Relaxed structures from a DFT study of the aqueous cleavage of the Ge-H bond of GeH2(SiH3)-H (a cluster model of SiGe) by OH⁻ with N(CH3)4⁺; 3 further explicit waters, its parts already together

They can include metastable forms and fragments. Learned potentials proposed many of the starting structures.

The reactants' complex (4 C, 1 Ge, 25 H, 1 N, 4 O and 1 Si atoms, singlet), relaxed in B3LYP-D4 in a continuum of water:
36
pbc="F F F"
Si -2.291 -2.969 0.736
Ge -3.265 -0.804 0.466
H -4.759 -0.927 0.098
O 0.402 2.384 2.338
C 0.889 -0.325 0.067
N 1.158 -0.397 -1.406
C 0.847 0.928 -2.035
C 2.601 -0.731 -1.634
C 0.295 -1.456 -2.022
O 2.717 2.725 1.184
O -1.305 2.783 0.394
O -0.33 0.055 3.266
H -2.297 -3.7 -0.558
H -0.891 -2.863 1.215
H -3.074 -3.755 1.726
H -3.162 0.009 1.773
H -2.559 -0.011 -0.651
H -0.053 0.969 2.914
H 1.531 0.449 0.5
H -0.165 -0.068 0.215
H 1.109 -1.303 0.509
H 1.48 1.692 -1.569
H -0.211 1.154 -1.861
H 1.054 0.861 -3.11
H 3.216 0.052 -1.175
H 2.782 -0.777 -2.714
H 2.811 -1.702 -1.169
H -0.754 -1.186 -1.856
H 0.512 -1.502 -3.096
H 0.524 -2.415 -1.543
H 2.519 2.756 0.237
H 1.812 2.602 1.635
H -1.568 1.898 0.104
H -0.65 2.623 1.155
H 0.262 3.065 3.012
H -1.189 -0.116 2.853

The products' complex (4 C, 1 Ge, 25 H, 1 N, 4 O and 1 Si atoms, singlet), relaxed in B3LYP-D4 in a continuum of water:
36
pbc="F F F"
Si 1.585 1.185 2.592
Ge 1.783 -1.009 1.631
H 0.176 3.636 -0.127
O 2.252 -0.89 -0.08
C -2.214 -1.577 -0.477
N -2.256 -0.08 -0.399
C -1.033 0.49 -1.052
C -2.299 0.342 1.039
C -3.479 0.424 -1.103
O 1.048 -2.427 -1.809
O 4.697 -1.628 -0.643
O 2.441 1.528 -1.048
H 0.597 2.011 1.85
H 1.145 1.105 4.013
H 2.895 1.891 2.558
H 2.855 -1.827 2.407
H 0.44 -1.78 1.754
H 0.217 4.076 -0.747
H -1.315 -1.925 0.045
H -3.115 -1.975 0.003
H -2.18 -1.869 -1.533
H -0.147 0.105 -0.537
H -1.075 1.582 -0.976
H -1.024 0.178 -2.103
H -2.309 1.437 1.08
H -1.409 -0.052 1.541
H -3.207 -0.068 1.495
H -3.431 0.11 -2.153
H -4.363 -0.003 -0.616
H -3.495 1.519 -1.033
H 1.751 -2.991 -2.16
H 1.51 -1.839 -1.122
H 3.761 -1.329 -0.397
H 5.273 -0.912 -0.337
H 2.332 0.596 -0.663
H 1.593 1.967 -0.891

An intermediate (4 C, 1 Ge, 25 H, 1 N, 4 O and 1 Si atoms, singlet), relaxed in B3LYP-D4 in a continuum of water:
36
pbc="F F F"
Si 1.168 -2.877 -0.584
Ge 2.642 -1.012 -0.32
H 2.731 -1.295 1.337
O 2.533 -0.515 -2.431
C -1.33 0.424 0.411
N -1.567 1.053 -0.929
C -1.254 0.063 -2.01
C -3.001 1.473 -1.036
C -0.68 2.252 -1.083
O -1.097 -1.798 3.031
O 1.241 2.41 2.07
O 1.208 -0.215 3.061
H 1.809 -4.094 -0.009
H -0.087 -2.649 0.187
H 0.776 -3.195 -1.985
H 2.12 0.432 -0.156
H 4.163 -1.227 -0.518
H 2.756 -1.298 -2.957
H -1.975 -0.457 0.5
H -0.277 0.134 0.479
H -1.572 1.158 1.188
H -1.889 -0.819 -1.869
H -0.195 -0.208 -1.938
H -1.459 0.532 -2.98
H -3.214 2.193 -0.237
H -3.158 1.933 -2.019
H -3.633 0.583 -0.926
H -0.918 2.966 -0.286
H -0.868 2.699 -2.067
H 0.363 1.924 -1.004
H -1.122 -2.161 2.133
H -0.289 -1.237 3.042
H 1.372 2.265 1.121
H 1.219 1.502 2.446
H 1.653 -0.286 3.92
H 1.827 -0.651 2.419

An intermediate (4 C, 1 Ge, 25 H, 1 N, 4 O and 1 Si atoms, singlet), relaxed in B3LYP-D4 in a continuum of water:
36
pbc="F F F"
Si -2.414 2.842 0.02
Ge -0.629 2.766 1.616
H 2.018 0.472 1.708
O 0.903 2.344 0.723
C -1.38 -1.184 1.242
N -0.756 -1.893 0.078
C -1.782 -2.755 -0.592
C 0.375 -2.747 0.565
C -0.233 -0.883 -0.898
O 0.767 2.193 -1.949
O 3.485 -0.583 0.039
O 2.752 0.292 -2.512
H -2.555 1.538 -0.673
H -2.15 3.901 -0.988
H -3.687 3.158 0.72
H -0.388 4.143 2.277
H -0.831 1.702 2.713
H 1.385 1.529 1.148
H -2.205 -0.565 0.87
H -0.616 -0.555 1.713
H -1.752 -1.935 1.949
H -2.598 -2.114 -0.945
H -2.155 -3.484 0.137
H -1.307 -3.268 -1.437
H 1.108 -2.1 1.06
H -0.024 -3.486 1.27
H 0.829 -3.248 -0.299
H 0.512 -0.264 -0.387
H -1.069 -0.265 -1.242
H 0.224 -1.416 -1.74
H 1.004 3.073 -2.277
H 0.826 2.264 -0.955
H 4.38 -0.293 0.273
H 2.885 -0.141 0.732
H 2.059 0.97 -2.345
H 3.02 -0.009 -1.613
